Calculated properties

| formula | system | method | remark | result |
|---|---|---|---|---|
| Si substituting for Ni at the coincidence interface of Si-terminated NiSi2(111) with Ta-terminated WC-type TaN(0001) | most stable site, one antisite atom per 0.88 nm², matched at 7:12 surface cells, rotated by 10.9°, TaN strained by -1% and -1% | r2SCAN meta-GGA | an idealized interface, with no sites tried inside the TaN | d_min(Si-Si) from the antisite atom 2.36 Å; nearest-neighbour Si-Ta distance of the antisite atom 2.62 Å; QTAIM charge of the Si antisite atom -0.31 e; m_Hirshfeld(Si antisite) 0.00 Bohr magnetons; volume of the Voronoi polyhedron around the Si antisite atom 15.1 Å3 |
| Si substituting for Mo at the coincidence interface of tetragonal MoSi2(110) with TiN(001) | most stable site, one antisite atom per 1.06 nm², matched at 6:12 surface cells, rotated by 1.7°, TiN strained by 2.7% and -3.8% | r2SCAN meta-GGA | an idealized interface, with no sites tried inside the TiN | d_min(Si-Si) from the antisite atom 2.46 Å; nearest-neighbour Si-Mo distance of the antisite atom 2.75 Å; nearest-neighbour Si-Ti distance of the antisite atom 2.84 Å; nearest-neighbour Si-N distance of the antisite atom 3.19 Å; QTAIM charge of the Si antisite atom -0.30 e; volume of the Voronoi polyhedron around the Si antisite atom 15.6 Å3 |